one-shot HSE06 on r2SCAN+rVV10 orbitals and geometries gives a substrate-free ZrO2 film with a thickness of 6 cation layers, cut parallel to the (100) plane of the polar Pca21 crystal (polar axis c, 1×2 cell, bare, doped with 2 Nd for Zr and 1 O vacancy per 51 Å² cell, dopants in the second cation layer) (remark: the same calculation in r2SCAN+rVV10 missed its lab check; the doped film is only metastable with the dopants in the middle) a segregation energy from the film center, negative if favorable of -0.070 eV per Nd.